crystal; space group; case; theory; remark; result
RhNiAgRu3; Amm2, #38; -; DFT-r2SCAN; -; formation energy from the elements 0.51 eV per atom
Ag4TiTe4; I-42m, #121; -; DFT-HSE06; -; calculated E_g^dir 1.854 eV
Hf3SnSe7Te; P3m1; -; DFT (LDA); doubtful: the average over energy may be far from the value at the Fermi level itself, and can even change the other way; electronic DOS in a window of about ±0.4 eV centered on the Fermi energy 0.191 states/eV per atom
V3Pd2Pt; P4/mmm, #123; -; MACE-MPA-0 (machine-learned potential); -; "Hill-averaged shear modulus G_H 90.21 GPa; Young's modulus (Voigt–Reuss–Hill average) 234.6 GPa; C11 360.4 GPa; C12 95.47 GPa; C13 134.6 GPa; C33 312.7 GPa"
Li2MoF6; P312, #149; -; DFT-r2SCAN; -; total magnetic moment per atom 0.22 μ_B/atom
Cu5Zn4Al; P4/mmm, #123; -; HISS; -; electronic DOS in a window of about ±0.2 eV centered on the Fermi energy 0.176 states/eV per atom
BaCaCd4As4; Cmmm, #65; -; CAM-B3LYP; -; calculated band gap 2.25 eV
CuPt-ordered In2AsSb; -; -; DFT-r2SCAN; -; formation energy from the elements -0.29 eV per atom
C2HBr5; Pnma, #62; at 1.5 GPa; r2SCAN+D3(BJ); -; calculated band gap 3.04 eV
RuCo2Ir2ZnGa2; P4mm, #99; -; DFT-r2SCAN; -; formation energy from the elements -0.17 eV per atom
In3Ga4P6As; Cm; -; PET-MAD-S 1.6 (machine-learned potential); without LO-TO splitting; maximum zone-center phonon frequency (no LO-TO splitting) 363 cm⁻¹
Ba3SrMg4; P4/mmm, #123; uniaxial strain ∥ [001]: +1.5%; SevenNet-l3i5 (machine-learned potential); -; "strain energy E_s 0.268 meV per atom; tension-positive uniaxial stress 0.137 GPa"